Within PET-OMat-S (machine-learned potential), SSe2Te3Zn6 (space group P3m1, #156) is found to have an average volume per atom of 26.0 Å³ per atom.

Hf3Sc (space group P63/mmc, #194) (-0.8% [0001] uniaxial strain) was studied in PET-OMAD-S (machine-learned potential), where its average volume per atom equals 21.7 Å³ per atom.